First-principles data

Compound & Space group & Case & experiment & Method & Remark & Result \\
\hline
cobalt silicide (CoSi2) & I4/mmm, tetragonal & neutral native cobalt interstitial, under -1.2% of biaxial strain in the (001) plane, 24-atom cell, Si-rich & - & PET-OMat-S (machine-learned potential) & - & E_form 0.32 eV \\
Te-I & - & (0001) surface, 6.0 Å film & Te (P3121): electron affinity 4.6 eV & PBE+SOC & - & CBM depth below vacuum 5.44 eV \\
Al8AsPSb6 & Amm2 & - & - & GGA-PBEsol & - & mixing energy relative to Al4PSb3 and Al4AsSb3 in the Pmm2 structure 0.235 meV atom⁻¹ \\
Bi2Te2Se & R3m, rhombohedral & sheet, 2 layers & - & r²SCAN & doubtful & VBM depth below vacuum 4.92 eV \\